Calculated properties

crystal & functional & remark & carbon-hydrogen distance in the activated complex (bond being broken) [Å] & dTS(H-O), forming bond [Å] & imaginary frequency of the transition state (magnitude, rigid slab) [cm^-1] & Bader charge on the adsorbate in the transition state (net) [e] & ZPE correction to Ea,fwd [eV] \\
\hline
EtCp + O → cyclo[C(CHCH3)CHCHCHCH] + OH (all species adsorbed on Ir(111)) & rev-vdW-DF2 & the barrier may be too low, as DFT didn't follow the whole path & 1.43 & 1.15 & 870 & -0.67 & -0.14 \\
reaction Mo((CH3)3CN)* + O* → Mo(CH3C(CH2)(CH3)N)* + OH* on Mo(110) & rev-vdW-DF2 & the barrier may be far too high, as the path may not begin at the reactant's lowest pose & 1.55 & 1.13 & 788 & -1.78 & -0.16 \\